Calculated properties

DFT (r2SCAN) gives SnGeTe4 (P-42c) (remark: doubtful: it relaxed to a cell whose proportions differ from the given one's by over 8%) an E_form of -0.1 eV/atom.
rev-vdW-DF2 gives the Fe-Zn-Cd compound Fe9Zn2Cd (Cmmm, orthorhombic) (remark: doubtful: it includes the strain energy of another functional's geometry) an alloy formation enthalpy from the P4/mmm parent compounds Fe3Zn and Fe3Cd of 36.93 meV/atom.
Stillinger-Weber (force field) gives ordered Cd0.75Hg0.25Te (R3m, rhombohedral) (+1.5% uniaxial strain along [1-100]) a lowest ω_opt(Γ) (< 0 if imaginary) of 31.37 cm⁻¹.
DFT (r2SCAN) predicts that LuRh2PtB (P4/mmm) has an electronic density of states near the Fermi level (within about 0.2 eV) of 0.053 states/eV per atom.
DFT-PBEsol predicts that WPt2Ni (I4/mmm) has a bulk modulus K of 307 GPa.
DFT-PBEsol gives SrAuO2 (C2/m) a bulk modulus K of 92 GPa.
r²SCAN+D3(BJ) predicts that MgCd2HgTe4 (P-42m) (at 2 GPa) has a cell volume per atom of 33 Å³ per atom.
PBEsol+D3(BJ) predicts that Hg2 S1 Se3 Te2 (Cm, monoclinic) (+0.75% biaxial strain in the (001) plane) has a theoretical Eg of 0.2 eV.